Relaxed structures from a DFT study of Nb on Si's site at the C core of the basal 90° Shockley partial in SiC (P63mc)

They can include metastable forms and reference structures, such as a clean host or a free molecule. Learned potentials proposed many of the starting structures, and made any amorphous part.

The defect in the dipole's cell (C448NbSi447, charge -1), relaxed in r2SCAN:
896
Lattice="19.5304 -20.1947 -1.4829 17.7455 20.1947 1.5496 0 0 12.3107" pbc="T T T"
C 7.034 -2.948 -0.051
Si 5.346 -2.241 -0.072
C 19.1 -17.97 -0.022
Si 20.901 -17.347 -0.018
C 20.983 -15.452 0.001
C 15.688 -15.425 -0.009
Si 17.463 -14.803 -0.001
Si 22.778 -14.829 0.009
C 17.5 -12.909 0.018
C 22.815 -12.921 0.029
Si 15.737 -12.277 0.017
Si 21.043 -12.287 0.026
Si 26.388 -12.311 0.046
C 10.429 -10.418 0.024
C 15.738 -10.399 0.032
C 21.053 -10.391 0.042
Si 13.964 -9.781 0.032
Si 19.273 -9.761 0.041
C 8.649 -7.951 0.011
C 13.944 -7.905 0.047
Si 10.422 -7.353 0.038
C 31.811 -5.315 0.03
Si 6.949 -4.827 -0.015
Si 28.179 -4.574 0.037
C 33.732 -2.811 0.001
C 28.169 -2.6 0.003
Si 31.966 -2.149 -0.018
C 10.332 -0.656 0.04
C 26.399 -10.392 0.052
Si 24.619 -9.746 0.051
C 19.252 -7.865 0.056
C 24.616 -7.829 0.064
C 29.973 -7.821 0.051
Si 15.698 -7.262 0.054
Si 21.023 -7.231 0.063
Si 26.399 -7.175 0.066
C 10.419 -5.506 0.054
C 15.651 -5.383 0.073
C 20.971 -5.34 0.082
C 26.384 -5.254 0.08
Si 12.16 -4.835 0.065
Si 17.396 -4.73 0.08
Si 22.739 -4.693 0.091
C 12.132 -2.977 0.087
C 17.288 -2.839 0.099
C 22.624 -2.799 0.12
Si 10.375 -2.451 0.059
Si 15.489 -2.224 0.106
Si 20.796 -2.188 0.111
Si 26.226 -2.074 0.131
C 15.283 -0.339 0.12
C 20.582 -0.304 0.129
Si 18.774 0.32 0.114
Si 13.438 0.25 0.164
Si 24.049 0.369 0.191
C 25.843 -0.22 0.298
C 29.62 -0.194 1.305
C 8.089 -0.486 1.427
C 2.912 -0.318 1.436
Si 4.744 0.287 1.41
Si 31.41 0.386 1.43
Si 18.244 -17.334 1.518
C 23.655 -15.471 1.546
C 18.328 -15.442 1.536
Si 14.833 -14.777 1.533
Si 20.111 -14.814 1.543
Si 7.772 -7.339 1.544
C 7.787 -5.482 1.532
C 4.434 -2.873 1.473
C 30.997 -2.758 1.534
Si 7.883 -2.324 1.504
Si 2.711 -2.213 1.471
Si 34.667 -2.185 1.534
Si 29.208 -2.05 1.502
C 34.874 -0.291 1.497
Si 36.679 0.332 1.514
C 4.935 2.182 1.457
C 31.585 2.274 1.502
Si 6.781 2.76 1.467
Si 33.359 2.881 1.519
Si 28.166 3.021 1.526
C 6.82 4.678 1.503
C 28.179 4.868 1.542
Si 8.624 5.297 1.546
Si 29.948 5.451 1.541
C 8.635 7.229 1.548
C 12.207 9.783 1.548
Si 10.43 10.442 1.542
C 15.8 12.311 1.533
C 21.103 12.287 1.541
Si 17.585 12.933 1.532
Si 22.877 12.896 1.544
Si 12.242 12.977 1.529
C 17.643 14.825 1.515
C 22.917 14.774 1.526
Si 14.098 15.486 1.509
Si 19.436 15.453 1.514
C 19.551 17.349 1.488
Si 17.809 17.996 1.484
C 14.857 -12.896 1.552
C 20.152 -12.914 1.561
C 25.488 -12.942 1.58
Si 13.092 -12.272 1.552
Si 18.384 -12.284 1.56
Si 23.713 -12.295 1.573
C 13.088 -10.408 1.567
C 18.39 -10.396 1.576
C 23.725 -10.388 1.586
Si 11.313 -9.806 1.566
Si 16.615 -9.766 1.575
Si 21.943 -9.755 1.584
Si 27.291 -9.744 1.594
C 11.303 -7.947 1.575
C 16.591 -7.879 1.591
C 21.929 -7.851 1.6
C 27.296 -7.815 1.601
Si 13.056 -7.3 1.59
Si 18.353 -7.244 1.598
Si 23.707 -7.209 1.606
Si 29.079 -7.168 1.589
C 13.024 -5.433 1.613
C 18.299 -5.358 1.617
C 23.667 -5.31 1.624
C 29.092 -5.233 1.577
Si 9.547 -4.882 1.59
Si 14.757 -4.758 1.617
Si 20.055 -4.714 1.624
Si 30.924 -4.658 1.566
Si 25.446 -4.644 1.629
C 9.571 -3.031 1.625
C 14.663 -2.878 1.641
C 19.939 -2.822 1.646
Si 12.873 -2.267 1.65
Si 18.128 -2.203 1.642
C 15.938 2.198 1.628
C 21.251 2.229 1.637
C 10.451 2.257 1.575
C 26.431 2.39 1.637
Si 12.293 2.772 1.608
Si 17.698 2.834 1.625
Si 22.987 2.876 1.641
C 12.238 4.685 1.584
C 17.615 4.725 1.602
C 22.922 4.76 1.608
Si 14.02 5.333 1.589
Si 19.378 5.364 1.602
Si 24.664 5.431 1.596
C 13.993 7.244 1.571
C 19.34 7.257 1.581
C 24.643 7.3 1.579
C 29.954 7.319 1.56
Si 12.204 7.868 1.562
Si 17.558 7.879 1.575
Si 22.869 7.895 1.58
Si 28.18 7.921 1.563
C 17.551 9.771 1.557
C 22.857 9.767 1.566
Si 15.777 10.409 1.55
Si 21.091 10.4 1.559
Si 26.398 10.382 1.569
C 25.353 -2.745 1.666
Si 23.489 -2.156 1.664
C 12.613 -0.433 1.707
C 17.929 -0.318 1.654
C 23.223 -0.279 1.715
Nb 10.284 0.19 1.71
Si 16.108 0.302 1.659
Si 21.421 0.338 1.672
Si 26.625 0.545 1.88
Si 28.832 0.549 2.808
Si 7.322 0.198 2.914
C 6.995 -2.991 3.026
Si 5.313 -2.256 3.018
C 5.497 -0.358 2.977
C 32.234 -0.263 2.982
Si 2.06 0.318 2.985
Si 34.033 0.349 3.031
C 7.644 2.112 3.026
C 2.235 2.211 3.002
C 29.008 2.395 3.044
Si 4.053 2.823 3.003
Si 30.767 2.943 3.048
Si 5.93 5.333 3.044
Si 16.778 15.466 3.049
C 16.891 17.363 3.027
C 19.099 -17.971 3.057
Si 20.899 -17.347 3.062
C 20.982 -15.452 3.08
C 15.689 -15.426 3.069
Si 17.463 -14.803 3.077
Si 22.776 -14.828 3.087
C 17.5 -12.91 3.095
C 22.815 -12.92 3.107
Si 15.737 -12.277 3.094
Si 21.042 -12.287 3.104
Si 26.386 -12.31 3.126
C 10.428 -10.418 3.101
C 15.737 -10.399 3.11
C 21.053 -10.391 3.119
C 26.398 -10.391 3.131
Si 13.964 -9.781 3.11
Si 19.273 -9.761 3.118
Si 24.619 -9.746 3.128
C 8.647 -7.952 3.087
C 13.944 -7.905 3.125
C 19.253 -7.865 3.134
C 24.616 -7.829 3.142
C 29.973 -7.821 3.129
Si 10.418 -7.349 3.11
Si 15.698 -7.261 3.133
Si 21.023 -7.231 3.141
Si 26.399 -7.176 3.143
C 10.405 -5.5 3.13
C 31.812 -5.315 3.108
Si 6.931 -4.85 3.059
Si 28.179 -4.574 3.114
C 33.733 -2.811 3.078
C 28.17 -2.6 3.08
Si 31.966 -2.149 3.06
C 34.203 2.239 3.056
Si 9.507 2.725 3.136
C 9.512 4.654 3.115
C 14.933 4.707 3.134
C 20.277 4.737 3.145
C 25.546 4.831 3.135
C 30.812 4.816 3.075
Si 11.316 5.3 3.117
Si 16.706 5.349 3.135
Si 22.03 5.382 3.142
Si 27.301 5.466 3.092
C 11.309 7.226 3.102
C 16.671 7.251 3.116
C 21.996 7.267 3.121
C 27.295 7.326 3.101
Si 9.529 7.869 3.09
Si 14.884 7.873 3.108
Si 20.22 7.884 3.117
Si 25.52 7.914 3.113
C 9.537 9.794 3.081
C 14.882 9.774 3.091
C 20.208 9.768 3.099
C 25.511 9.773 3.108
Si 13.105 10.419 3.085
Si 18.439 10.404 3.093
Si 23.74 10.39 3.102
C 13.126 12.331 3.07
C 18.458 12.3 3.074
C 23.743 12.264 3.087
Si 14.92 12.946 3.068
Si 20.235 12.921 3.076
C 14.974 14.842 3.051
C 20.289 14.808 3.057
Si 22.072 15.427 3.057
C 15.649 -5.381 3.154
C 20.971 -5.34 3.159
C 26.384 -5.254 3.157
Si 12.133 -4.812 3.151
Si 17.393 -4.728 3.158
Si 22.739 -4.693 3.169
C 12.066 -2.931 3.192
C 17.281 -2.837 3.179
C 22.625 -2.799 3.198
Si 10.29 -2.395 3.244
Si 15.478 -2.218 3.179
Si 20.796 -2.187 3.188
Si 26.227 -2.075 3.208
C 15.256 -0.334 3.205
C 20.582 -0.304 3.206
Si 13.387 0.254 3.211
Si 18.773 0.321 3.19
C 13.228 2.164 3.161
C 18.607 2.214 3.168
C 23.869 2.26 3.186
Si 15.007 2.808 3.158
Si 20.357 2.85 3.17
Si 25.57 2.971 3.173
Si 24.05 0.37 3.268
C 25.844 -0.22 3.376
C 9.703 -0.625 3.656
C 8.197 -0.595 4.31
C 29.62 -0.194 4.383
C 2.883 -0.319 4.535
Si 4.693 0.293 4.516
Si 31.41 0.386 4.507
C 4.915 2.187 4.547
C 17.994 19.891 4.537
Si 18.243 -17.334 4.597
C 23.651 -15.467 4.627
C 18.327 -15.442 4.614
Si 14.833 -14.778 4.61
Si 20.11 -14.813 4.621
C 14.857 -12.896 4.63
C 20.151 -12.913 4.639
Si 13.091 -12.273 4.63
Si 18.384 -12.284 4.637
C 13.088 -10.408 4.644
Si 11.313 -9.806 4.641
C 11.301 -7.945 4.649
Si 7.763 -7.354 4.623
C 7.769 -5.506 4.612
Si 30.924 -4.658 4.644
C 4.418 -2.884 4.561
C 30.998 -2.758 4.612
Si 7.847 -2.419 4.571
Si 2.699 -2.216 4.557
Si 34.667 -2.185 4.612
Si 29.208 -2.05 4.58
C 34.873 -0.292 4.576
Si 36.677 0.332 4.594
C 31.585 2.274 4.58
Si 6.758 2.776 4.557
Si 33.359 2.881 4.596
Si 28.166 3.021 4.604
C 6.81 4.687 4.59
C 28.179 4.868 4.62
Si 8.617 5.3 4.639
Si 29.948 5.45 4.619
C 8.633 7.231 4.631
C 13.991 7.241 4.648
C 29.954 7.318 4.638
Si 12.203 7.866 4.64
Si 28.18 7.921 4.641
C 12.206 9.781 4.625
C 17.55 9.771 4.634
C 22.857 9.766 4.642
Si 10.43 10.442 4.619
Si 15.776 10.408 4.627
Si 21.089 10.397 4.636
Si 26.397 10.382 4.645
C 15.799 12.311 4.61
C 21.098 12.282 4.618
Si 17.584 12.932 4.61
Si 22.871 12.888 4.621
Si 12.242 12.977 4.607
C 17.642 14.824 4.592
C 22.904 14.761 4.604
Si 14.098 15.486 4.586
Si 19.434 15.452 4.591
C 19.548 17.349 4.567
Si 17.806 17.995 4.562
C 25.486 -12.939 4.66
Si 23.711 -12.293 4.651
C 18.39 -10.396 4.653
C 23.725 -10.387 4.664
Si 16.615 -9.766 4.652
Si 21.943 -9.754 4.662
Si 27.291 -9.744 4.672
C 16.591 -7.879 4.668
C 21.93 -7.85 4.677
C 27.296 -7.815 4.679
Si 13.054 -7.297 4.663
Si 18.353 -7.243 4.675
Si 23.707 -7.209 4.683
Si 29.08 -7.168 4.667
C 13.018 -5.426 4.685
C 18.299 -5.357 4.693
C 23.668 -5.31 4.702
C 29.092 -5.233 4.655
Si 9.533 -4.929 4.68
Si 14.75 -4.751 4.692
Si 20.056 -4.714 4.701
Si 25.447 -4.644 4.707
C 9.526 -3.113 4.748
C 14.648 -2.86 4.717
C 19.939 -2.822 4.723
C 25.354 -2.745 4.743
Si 12.855 -2.259 4.73
Si 18.128 -2.201 4.716
Si 23.49 -2.156 4.741
C 17.928 -0.316 4.729
Si 16.106 0.307 4.727
Si 21.424 0.338 4.748
C 10.498 2.095 4.698
C 15.937 2.201 4.702
C 21.252 2.229 4.714
C 26.431 2.39 4.715
Si 12.295 2.764 4.692
Si 17.699 2.835 4.7
Si 22.988 2.877 4.718
C 12.233 4.673 4.663
C 17.615 4.726 4.678
C 22.922 4.761 4.685
Si 14.017 5.329 4.666
Si 19.379 5.364 4.678
Si 24.664 5.431 4.673
C 19.34 7.258 4.658
C 24.643 7.3 4.656
Si 17.558 7.879 4.652
Si 22.869 7.895 4.656
C 12.551 -0.379 4.797
C 23.225 -0.278 4.792
Si 10.663 0.179 4.942
Si 26.625 0.545 4.958
Si 7.454 0.187 5.892
Si 28.832 0.549 5.885
C 5.582 -0.364 6.01
C 19.097 -17.97 6.136
Si 20.896 -17.345 6.142
C 15.688 -15.426 6.146
Si 6.927 -4.864 6.143
C 6.985 -3.002 6.116
Si 5.316 -2.259 6.09
Si 31.966 -2.149 6.138
C 32.234 -0.263 6.061
Si 2.049 0.321 6.075
Si 34.032 0.349 6.109
C 7.671 2.101 6.075
C 2.229 2.214 6.085
C 34.203 2.239 6.134
C 29.008 2.394 6.121
Si 4.046 2.829 6.087
Si 30.767 2.943 6.126
Si 5.925 5.337 6.127
C 13.126 12.331 6.148
Si 14.92 12.945 6.146
C 14.974 14.842 6.129
C 20.283 14.804 6.136
Si 22.065 15.418 6.137
Si 16.777 15.465 6.128
C 16.89 17.363 6.106
C 20.98 -15.45 6.159
Si 17.462 -14.802 6.155
Si 22.773 -14.825 6.167
C 17.5 -12.909 6.173
C 22.813 -12.919 6.186
Si 15.737 -12.277 6.172
Si 21.041 -12.286 6.182
Si 26.388 -12.311 6.203
C 10.429 -10.419 6.178
C 15.737 -10.399 6.187
C 21.053 -10.391 6.197
C 26.399 -10.392 6.208
Si 13.964 -9.78 6.186
Si 19.273 -9.761 6.196
Si 24.619 -9.746 6.206
C 8.648 -7.957 6.166
C 13.943 -7.904 6.199
C 19.253 -7.865 6.211
C 24.616 -7.829 6.219
C 29.973 -7.82 6.206
Si 10.421 -7.362 6.191
Si 15.698 -7.26 6.208
Si 21.024 -7.231 6.218
Si 26.399 -7.175 6.221
C 10.414 -5.519 6.212
C 15.648 -5.377 6.226
C 20.972 -5.34 6.236
C 26.384 -5.254 6.235
C 31.812 -5.315 6.185
Si 12.136 -4.818 6.226
Si 17.394 -4.728 6.234
Si 22.74 -4.692 6.246
Si 28.179 -4.574 6.192
C 33.733 -2.811 6.157
C 28.17 -2.6 6.158
C 13.246 2.172 6.241
C 18.61 2.216 6.242
Si 9.537 2.69 6.203
Si 15.019 2.816 6.235
Si 20.359 2.851 6.246
C 9.523 4.631 6.186
C 14.936 4.711 6.211
C 20.278 4.738 6.222
C 25.546 4.831 6.213
C 30.812 4.815 6.153
Si 11.318 5.296 6.195
Si 16.709 5.352 6.212
Si 22.031 5.382 6.22
Si 27.301 5.466 6.169
C 11.309 7.224 6.18
C 16.672 7.252 6.193
C 21.997 7.267 6.199
C 27.295 7.325 6.178
Si 9.53 7.871 6.168
Si 14.885 7.873 6.185
Si 20.22 7.883 6.194
Si 25.52 7.913 6.191
C 9.537 9.795 6.159
C 14.882 9.774 6.168
C 20.207 9.766 6.177
C 25.511 9.771 6.185
Si 13.105 10.418 6.162
Si 18.438 10.403 6.17
Si 23.737 10.384 6.18
C 18.455 12.298 6.152
C 23.736 12.254 6.165
Si 20.232 12.917 6.153
C 12.075 -2.934 6.264
C 17.282 -2.836 6.253
C 22.626 -2.799 6.274
Si 10.303 -2.407 6.294
Si 15.482 -2.219 6.253
Si 20.799 -2.187 6.263
Si 26.227 -2.074 6.286
C 15.26 -0.333 6.272
C 20.587 -0.304 6.28
Si 13.422 0.276 6.3
Si 18.781 0.323 6.262
Si 24.05 0.37 6.345
C 23.868 2.26 6.264
Si 25.57 2.97 6.251
C 25.844 -0.22 6.454
C 9.874 -0.576 6.606
C 8.291 -0.562 7.315
C 29.619 -0.194 7.46
C 4.426 -2.878 7.638
Si 7.886 -2.396 7.624
Si 2.706 -2.214 7.634
C 2.918 -0.318 7.601
Si 4.752 0.29 7.57
Si 31.409 0.386 7.585
C 4.932 2.185 7.615
Si 6.778 2.764 7.62
Si 17.803 17.995 7.644
C 17.988 19.891 7.623
Si 18.242 -17.333 7.675
C 23.654 -15.47 7.701
C 18.326 -15.441 7.692
Si 14.833 -14.778 7.688
Si 20.109 -14.812 7.699
C 14.858 -12.897 7.707
C 20.151 -12.913 7.717
C 25.487 -12.942 7.736
Si 13.092 -12.274 7.707
Si 18.383 -12.284 7.715
Si 23.712 -12.294 7.728
C 13.09 -10.411 7.721
C 18.39 -10.395 7.731
C 23.725 -10.387 7.741
Si 11.315 -9.811 7.719
Si 16.615 -9.766 7.729
Si 21.943 -9.754 7.74
Si 27.291 -9.743 7.75
C 11.306 -7.955 7.728
C 16.591 -7.878 7.744
Si 7.767 -7.353 7.702
Si 13.056 -7.301 7.739
Si 29.08 -7.167 7.745
C 7.779 -5.502 7.69
C 29.092 -5.233 7.733
Si 30.924 -4.658 7.721
C 30.997 -2.758 7.689
Si 34.666 -2.185 7.691
Si 29.208 -2.05 7.657
C 34.871 -0.292 7.656
Si 36.674 0.333 7.676
C 31.585 2.274 7.658
Si 33.359 2.881 7.674
Si 28.166 3.021 7.682
C 6.818 4.679 7.661
C 12.239 4.677 7.741
C 28.179 4.868 7.697
Si 8.625 5.292 7.709
Si 14.023 5.333 7.744
Si 29.948 5.45 7.696
C 8.635 7.227 7.704
C 13.993 7.243 7.726
C 19.341 7.258 7.736
C 24.643 7.3 7.734
C 29.954 7.317 7.715
Si 12.204 7.867 7.716
Si 17.56 7.88 7.729
Si 22.869 7.894 7.735
Si 28.18 7.92 7.718
C 12.207 9.782 7.702
C 17.551 9.771 7.712
C 22.856 9.764 7.721
Si 10.43 10.444 7.696
Si 15.777 10.408 7.705
Si 21.088 10.395 7.714
Si 26.397 10.378 7.724
C 15.799 12.31 7.688
C 21.096 12.28 7.697
Si 17.583 12.931 7.688
Si 22.868 12.883 7.7
Si 12.242 12.977 7.684
C 17.641 14.823 7.671
C 22.9 14.755 7.684
Si 14.098 15.486 7.664
Si 19.432 15.451 7.671
C 19.543 17.346 7.65
C 21.929 -7.85 7.755
C 27.296 -7.814 7.756
Si 18.354 -7.244 7.751
Si 23.707 -7.208 7.761
C 13.024 -5.429 7.759
C 18.3 -5.358 7.768
C 23.667 -5.309 7.779
Si 9.544 -4.924 7.751
Si 14.756 -4.754 7.768
Si 20.057 -4.715 7.778
Si 25.446 -4.644 7.784
C 9.556 -3.097 7.807
C 14.66 -2.862 7.791
C 19.943 -2.822 7.798
C 25.354 -2.745 7.821
Si 12.873 -2.26 7.805
Si 18.135 -2.202 7.79
Si 23.49 -2.156 7.819
C 17.941 -0.317 7.797
Si 16.132 0.309 7.794
Si 21.423 0.338 7.826
C 10.516 2.091 7.774
C 15.948 2.204 7.776
C 21.251 2.229 7.792
C 26.43 2.39 7.792
Si 12.311 2.771 7.772
Si 17.706 2.838 7.776
Si 22.988 2.877 7.796
C 17.619 4.728 7.755
C 22.922 4.76 7.763
Si 19.381 5.365 7.756
Si 24.664 5.431 7.751
C 12.599 -0.374 7.87
C 23.224 -0.279 7.87
Si 10.715 0.186 8.007
Si 26.624 0.545 8.036
Si 7.518 0.203 8.97
Si 28.831 0.549 8.964
C 5.628 -0.359 9.078
C 32.232 -0.262 9.139
Si 2.07 0.321 9.144
C 7.694 2.108 9.146
C 19.099 -17.969 9.212
Si 20.9 -17.346 9.216
C 20.982 -15.45 9.235
C 15.688 -15.426 9.224
Si 17.462 -14.802 9.233
Si 22.777 -14.828 9.243
Si 15.737 -12.278 9.249
C 8.649 -7.956 9.245
Si 6.939 -4.848 9.217
C 7.015 -2.975 9.18
C 33.732 -2.811 9.235
C 28.169 -2.6 9.236
Si 5.337 -2.251 9.162
Si 31.965 -2.149 9.216
Si 34.03 0.349 9.188
C 2.237 2.214 9.159
C 34.202 2.239 9.212
C 29.008 2.394 9.199
Si 4.055 2.825 9.159
Si 30.766 2.943 9.204
C 30.812 4.815 9.231
Si 5.929 5.332 9.2
Si 27.301 5.466 9.247
Si 9.53 7.874 9.242
C 9.538 9.797 9.235
C 14.883 9.775 9.246
Si 13.106 10.419 9.239
Si 18.438 10.404 9.249
C 13.126 12.332 9.225
C 18.456 12.299 9.231
C 23.738 12.256 9.243
Si 14.92 12.946 9.224
Si 20.233 12.918 9.232
C 14.974 14.842 9.207
C 20.285 14.805 9.214
Si 22.068 15.421 9.215
Si 16.777 15.465 9.206
C 16.889 17.362 9.186
C 17.5 -12.909 9.251
C 22.814 -12.921 9.263
Si 21.042 -12.287 9.26
Si 26.387 -12.308 9.278
C 10.43 -10.419 9.257
C 15.738 -10.4 9.264
C 21.053 -10.391 9.275
C 26.398 -10.39 9.285
Si 13.965 -9.782 9.263
Si 19.273 -9.761 9.273
Si 24.619 -9.745 9.284
C 13.946 -7.907 9.275
C 19.252 -7.865 9.289
C 24.616 -7.828 9.297
C 29.973 -7.82 9.284
Si 10.425 -7.365 9.266
Si 15.699 -7.262 9.285
Si 21.023 -7.231 9.296
Si 26.399 -7.175 9.299
C 10.421 -5.524 9.281
C 15.653 -5.381 9.302
C 20.972 -5.34 9.314
C 26.384 -5.254 9.313
C 31.811 -5.315 9.263
Si 12.145 -4.825 9.302
Si 17.399 -4.73 9.31
Si 22.739 -4.693 9.324
Si 28.179 -4.574 9.27
C 12.098 -2.943 9.334
C 17.294 -2.839 9.327
Si 15.502 -2.221 9.327
Si 20.797 -2.188 9.342
C 15.312 -0.335 9.332
Si 18.778 0.321 9.342
C 13.268 2.177 9.313
C 18.609 2.214 9.322
C 23.868 2.26 9.342
Si 9.56 2.701 9.271
Si 15.032 2.822 9.311
Si 20.358 2.851 9.325
Si 25.57 2.97 9.329
C 9.529 4.639 9.257
C 14.943 4.716 9.288
C 20.277 4.737 9.3
C 25.546 4.831 9.291
Si 11.323 5.303 9.271
Si 16.714 5.355 9.289
Si 22.031 5.381 9.298
C 11.311 7.228 9.257
C 16.674 7.255 9.271
C 21.997 7.267 9.277
C 27.295 7.325 9.256
Si 14.887 7.875 9.263
Si 20.22 7.883 9.273
Si 25.52 7.912 9.269
C 20.207 9.767 9.256
C 25.511 9.77 9.264
Si 23.738 10.385 9.258
C 22.625 -2.799 9.352
Si 10.333 -2.409 9.358
Si 26.226 -2.075 9.364
C 20.584 -0.304 9.359
Si 13.507 0.281 9.352
Si 24.049 0.369 9.424
C 25.843 -0.22 9.532
C 9.943 -0.567 9.614
C 8.353 -0.549 10.409
C 29.619 -0.194 10.538
Si 4.775 0.291 10.644
C 4.44 -2.872 10.71
Si 7.918 -2.38 10.7
Si 2.716 -2.212 10.707
Si 29.208 -2.05 10.735
C 2.932 -0.317 10.673
C 34.874 -0.291 10.731
Si 36.678 0.333 10.748
Si 31.408 0.386 10.663
C 4.94 2.185 10.688
C 31.584 2.274 10.736
Si 6.786 2.759 10.695
C 6.821 4.678 10.734
C 17.643 14.824 10.749
Si 14.098 15.486 10.742
Si 19.435 15.453 10.749
C 19.549 17.349 10.727
Si 17.807 17.996 10.72
C 18 19.892 10.696
Si 18.243 -17.333 10.751
C 23.657 -15.471 10.778
C 18.327 -15.442 10.769
Si 14.833 -14.778 10.766
Si 20.111 -14.813 10.776
C 14.857 -12.896 10.785
C 20.151 -12.914 10.795
C 25.489 -12.943 10.812
Si 13.092 -12.273 10.785
Si 18.384 -12.284 10.793
Si 23.713 -12.295 10.806
C 13.089 -10.409 10.799
C 18.39 -10.396 10.808
C 23.726 -10.388 10.819
Si 11.314 -9.808 10.799
Si 16.615 -9.767 10.807
Si 21.943 -9.755 10.817
Si 27.291 -9.743 10.827
C 11.305 -7.949 10.809
C 16.591 -7.879 10.822
C 21.929 -7.851 10.833
C 27.296 -7.815 10.834
Si 7.766 -7.349 10.779
Si 13.059 -7.305 10.816
Si 18.353 -7.244 10.83
Si 23.707 -7.208 10.839
Si 29.079 -7.168 10.823
C 7.779 -5.497 10.767
C 13.032 -5.44 10.832
C 18.3 -5.358 10.848
C 29.092 -5.233 10.811
Si 9.548 -4.937 10.816
Si 14.763 -4.759 10.845
Si 30.923 -4.658 10.799
C 9.567 -3.125 10.847
C 30.997 -2.758 10.767
Si 34.667 -2.185 10.768
C 10.547 2.109 10.826
Si 12.327 2.785 10.844
Si 33.358 2.882 10.752
Si 28.166 3.021 10.76
C 12.248 4.688 10.817
C 17.617 4.726 10.834
C 22.922 4.76 10.841
C 28.179 4.868 10.775
Si 8.622 5.309 10.774
Si 14.028 5.338 10.822
Si 19.38 5.365 10.835
Si 24.664 5.431 10.829
Si 29.948 5.45 10.774
C 8.633 7.237 10.776
C 13.996 7.246 10.804
C 19.341 7.258 10.815
C 24.643 7.3 10.812
C 29.955 7.318 10.793
Si 12.206 7.87 10.794
Si 17.56 7.88 10.808
Si 22.869 7.894 10.813
Si 28.18 7.92 10.796
C 12.208 9.784 10.78
C 17.551 9.772 10.791
C 22.856 9.765 10.799
Si 10.43 10.443 10.774
Si 15.777 10.409 10.783
Si 21.089 10.398 10.792
Si 26.398 10.379 10.802
C 15.799 12.311 10.766
C 21.1 12.284 10.774
Si 17.585 12.932 10.766
Si 22.873 12.889 10.777
Si 12.242 12.977 10.762
C 22.91 14.765 10.76
C 23.667 -5.309 10.857
Si 20.057 -4.715 10.857
Si 25.446 -4.644 10.862
C 14.682 -2.87 10.863
C 19.942 -2.823 10.878
C 25.353 -2.745 10.899
Si 12.905 -2.269 10.871
Si 18.133 -2.204 10.873
Si 23.489 -2.156 10.897
C 12.721 -0.377 10.88
C 17.937 -0.318 10.882
C 23.222 -0.279 10.948
Si 10.918 0.211 10.931
Si 16.123 0.304 10.886
Si 21.421 0.337 10.905
C 15.943 2.2 10.859
C 21.251 2.229 10.87
C 26.43 2.39 10.87
Si 17.702 2.835 10.858
Si 22.987 2.876 10.874
Si 26.624 0.545 11.114
Si 28.831 0.549 12.042
Si 7.563 0.196 12.127
C 5.628 -0.354 12.16
C 32.234 -0.263 12.216
Si 2.068 0.32 12.214
C 7.7 2.117 12.225
C 2.238 2.213 12.233
Si 4.059 2.822 12.233
Si 34.032 0.349 12.264
C 34.203 2.239 12.289
C 29.008 2.395 12.277
Si 9.544 2.745 12.306
Si 30.766 2.943 12.282
C 9.522 4.669 12.312
C 30.812 4.816 12.309
Si 5.933 5.33 12.275
Si 11.323 5.309 12.345
Si 27.301 5.466 12.325
C 11.312 7.232 12.333
C 16.672 7.252 12.349
C 27.295 7.325 12.334
Si 9.53 7.872 12.319
Si 14.886 7.875 12.342
Si 25.52 7.913 12.347
C 9.537 9.796 12.313
C 14.883 9.776 12.324
C 20.208 9.768 12.334
C 25.511 9.772 12.342
Si 13.105 10.419 12.318
Si 18.439 10.405 12.327
Si 23.738 10.387 12.336
C 13.126 12.332 12.303
C 18.458 12.3 12.308
C 23.739 12.258 12.32
Si 14.92 12.946 12.301
Si 20.236 12.921 12.309
C 14.974 14.842 12.284
C 20.291 14.809 12.291
Si 22.075 15.428 12.292
Si 16.777 15.466 12.283
C 16.89 17.363 12.262
C 13.244 2.164 12.401
C 18.607 2.214 12.402
C 23.868 2.26 12.419
Si 15.016 2.81 12.395
Si 20.357 2.85 12.404
Si 25.57 2.97 12.407
C 14.937 4.709 12.367
C 20.277 4.737 12.379
C 25.546 4.831 12.369
Si 16.709 5.351 12.368
Si 22.031 5.382 12.376
C 21.997 7.267 12.355
Si 20.22 7.884 12.351
C 17.999 19.892 13.768
